Computed values

an YBO$_2$Se(100) slab (space group Cmc2$_1$) (11.2 Å film) was studied in DFT-PBEsol, where its conduction band minimum below the vacuum level equals 2.51 eV.

an Ir$_2$AuZn$_3$(110) slab (space group P4/mmm) (8.7 Å film) was studied in hybrid DFT (HSE06), where its DOS within ~0.2 eV of E$_F$ equals 0.294 states/eV per atom.

Within DFT (r2SCAN), Cd$_2$Zn$_4$SSe$_5$ (space group Cm) is found to have a volume per atom of 24.1 Å3/atom.

a Nb$_3$IrPt$_2$(110) slab (space group P4/mmm) (6.0 Å film) was studied in hybrid DFT (HSE06), where its work function equals 4.46 eV.

Within DFT-PBEsol, Hf$_2$WCr$_3$ (space group R$\bar{3}$m) is found to have an elastic stiffness c33 of 336.9 GPa, an elastic stiffness c44 of 78.09 GPa and a ν (Hill average) of 0.333.

Within DFT (r2SCAN), $\mathrm{Nb_{Ta}}$ in TaIr (space group I4$_1$/amd) (1 in 18) is found to have an a of 3.899 angstrom, a unit cell dimension c of 8.378 angstrom, a mean distance between the dopant and its 12 nearest neighbours of 2.828 angstrom and a relative change in mean atomic volume of 0.009 %.

Within DFT-PBEsol, $\mathrm{Y_{Sr}}$ in SrLa$_2$Ag (space group P4mm) (1 in 8) is found to have a substitutional energy of 0.10 eV.

Within hybrid DFT (HSE06), the (100) surface of Ga5As2Sb3 (space group I-4m2) (6.3 Å film) is found to have a γ$_{surf}$ of 0.59 J m-2.

Within rVV10, Sb substituting for Te (site 1 of 3) in Mo2V2S5Te3 (space group P3m1) (1 in 9) is found to have a substitutional energy of 0.65 eV.

Bi substituting for Te (next to 2 Ba, 1 Ca and 3 Sr) in BaSr2CaTe4 (space group P2/m) (1 in 16) was studied in r2SCAN0 (remark: doubtful), where its calculated largest energy gap near the Fermi level equals 1.591 eV.

Pd$_3$In (space group Pmmn) was studied in DFT-PBEsol, where its volume per atom equals 15.6 Å3/atom.

a Co$_4$ZnGa$_3$(11$\bar{2}$0) slab (space group R$\bar{3}$m) (10.0 Å film) was studied in HISS (remark: doubtful: the cells may be in different spin or electronic states, so their differences needn't come from the stated change), where its work function equals 4.61 eV.